Q: What does DFT-LDA give for Ba3RuTi2O9 (P4/mmm) (remark: doubtful)?
A: The magnetic moment is 0.00 μ_B/atom.

Q: What does MS2 give for VBiSe₄ (P6̄m2, hexagonal)?
A: The magnetic moment is 0.18 μ_B/atom.

Q: What does GGA-PBEsol give for RuHfSr₂O₆ (I4/m, tetragonal) ((001)-plane biaxial strain: +1%)?
A: The magnetic moment is 0.20 μ_B/atom.

Task: estimate the HSE06 hybrid DFT result for V₃MoO₈ (C2/m, monoclinic) ((001)-plane biaxial strain: +0.75%).
Answer: magnetic moment 0.42 μ_B/atom